Computed values

At the DD-PBE0 on HSE06 geometries level, Cu on Hf's site in monoclinic HfO2 in P21/c (charge -2, spin 1/2, about C1 symmetry, nucleus: O with 1 Cu at 2.11 Å and 3 Hf at 2.12 to 2.22 Å, 2.11 Å from the atom with the most spin) shows a Fermi contact hyperfine coupling a$_{iso}$ of ¹⁷O of -40.2 MHz, an electron–nuclear dipolar coupling constant T for ¹⁷O (A∥ = A$_{iso}$ + 2T) of -12.0 MHz, a ¹⁷O nuclear quadrupole coupling e²Qq/h of -1.45 MHz and a Voronoi atomic spin population ρ of 0.066 electrons.
According to DD-PBE0 on HSE06 geometries, interstitial O in alpha-quartz SiO2 in P3221 (charge -1, spin 1/2, about C1 symmetry, nucleus: O with 2 Si at 1.60 Å, 2.73 Å from the atom with the most spin) has a Fermi contact hyperfine coupling a$_{iso}$ of ¹⁷O of -6.35 MHz, an electron–nuclear dipolar coupling constant T for ¹⁷O (A∥ = A$_{iso}$ + 2T) of -1.59 MHz, a ¹⁷O nuclear quadrupole coupling e²Qq/h of -5.76 MHz and a Voronoi atomic spin population ρ of 0.008 electrons.